Q: What does PET-OMat-S (machine-learned potential) give for substitutional sodium on the potassium site in KBrF6 (space group R-3m) (1 in 8)?
A: The substitution energy E_sub is 0.82 eV.

Task: estimate the r²SCAN+SOC result for Cu substituting for Zn in La6CoZn2 (space group P-62m) (1 in 6) (remark: doubtful: it includes the strain energy of another functional's geometry).
Answer: substitution energy E_sub 0.47 eV

Task: estimate the HSE06 result for substitutional bromine on the chlorine site (site 2 of 2) in SrTl2SnCl6 (space group R3) (1 in 18).
Answer: substitution energy E_sub 0.32 eV

Task: estimate the r2SCAN result for substitutional silver on the palladium site (site 2 of 3) in Sr2Pd4CuGe3 (space group C222) (1 in 12).
Answer: substitution energy E_sub 1.13 eV

Task: estimate the r2SCAN result for substitutional nickel on the cobalt site in Co2Pd9Au (space group P4/mmm) (1 in 8) (remark: doubtful: it includes the strain energy of another functional's geometry).
Answer: substitution energy E_sub 0.19 eV

Q: What does TPSS give for substitutional bismuth on the tin site in SnSe (space group I4/m) (1 in 12) (remark: doubtful: it includes the strain energy of another functional's geometry)?
A: The substitution energy E_sub is 1.02 eV.

Q: What does PBEsol give for substitutional nickel on the platinum site in ZrPtIn (space group F-43m) (1 in 8)?
A: The substitution energy E_sub is 1.16 eV.

Q: What does r2SCAN give for substitutional scandium on the hafnium site (site 2 of 2) in Hf3Ta2NbC6 (space group P-3m1) (1 in 9) (remark: doubtful)?
A: The substitution energy E_sub is 0.16 eV.

Q: What does PET-OMAD-S (machine-learned potential) give for Si substituting for Sn in IrSn (space group P-3m1) (1 in 18)?
A: The substitution energy E_sub is -0.81 eV.

Task: estimate the vdW-DF3-opt2 result for substitutional zinc on the indium site (site 1 of 3) in CoIn6 (space group P4/mmm) (1 in 24) (remark: doubtful: it includes the strain energy of another functional's geometry).
Answer: substitution energy E_sub 0.20 eV

Task: estimate the r2SCAN result for substitutional silver on the germanium site in cristobalite-type GeO2 (space group P41212) (1 in 8).
Answer: substitution energy E_sub 8.11 eV

Task: estimate the PBEsol result for Se substituting for O (site 1 of 3) in BiBO3 (space group P21/c) (1 in 24).
Answer: substitution energy E_sub 4.03 eV

Task: estimate the mBEEF result for substitutional cadmium on the tantalum site in monoclinic LaTaO4 (space group P21/c) (1 in 4) (remark: doubtful: it includes the strain energy of another functional's geometry).
Answer: substitution energy E_sub 12.04 eV

Task: estimate the r2SCAN result for Y substituting for Lu in LaLuO3 (space group Pnma) (1 in 8).
Answer: substitution energy E_sub 0.13 eV

Task: estimate the rev-vdW-DF2 result for substitutional yttrium on the zirconium site (next to 4 Al, 4 Pd and 4 Zr) in Zr3Pd2Al (space group P4/mmm) (1 in 12) (remark: doubtful: it includes the strain energy of another functional's geometry).
Answer: substitution energy E_sub 0.23 eV

Task: estimate the PBEsol result for substitutional germanium on the gallium site in MgGa2SnAs4 (space group I-42m) (1 in 8).
Answer: substitution energy E_sub 1.01 eV

Q: What does r2SCAN give for Cu substituting for Ge in Fe3Ge (space group Pm-3m) (1 in 8)?
A: The substitution energy E_sub is 0.64 eV.

Q: What does MACE-MPA-0+D3(BJ) (machine-learned potential) give for substitutional bromine on the iodine site (next to 2 Cd) in ordered Cd0.5Zn0.5I2 (space group P-4m2) (1 in 16)?
A: The substitution energy E_sub is -0.30 eV.

Q: What does r²SCAN-L give for substitutional arsenic on the antimony site in In2Al2P3Sb (space group R3m) (1 in 4) (remark: doubtful: it includes the strain energy of another functional's geometry)?
A: The substitution energy E_sub is -0.86 eV.

Task: estimate the LDA result for substitutional tantalum on the zirconium site in HfZrSbAs (space group P63mc) (1 in 8) (remark: doubtful: it includes the strain energy of another functional's geometry).
Answer: substitution energy E_sub 1.96 eV

Q: What does r²SCAN+D3(BJ) give for substitutional gadolinium on the hafnium site in 1T-HfTe2 (space group P-3m1) (1 in 9)?
A: The substitution energy E_sub is -0.78 eV.

Task: estimate the r²SCAN+rVV10 result for substitutional germanium on the silicon site (6-fold site) in Ni3Si4 (space group R-3m) (1 in 16).
Answer: substitution energy E_sub 0.25 eV

Task: estimate the HSE06 result for substitutional zinc on the gallium site in SrGaSi (space group P-6m2) (1 in 8).
Answer: substitution energy E_sub -0.09 eV

Q: What does LDA give for substitutional cadmium on the magnesium site (site 1 of 3) in Mg3Zr2Ga3 (space group Pmmm) (1 in 12) (remark: doubtful: it includes the strain energy of another functional's geometry)?
A: The substitution energy E_sub is -0.22 eV.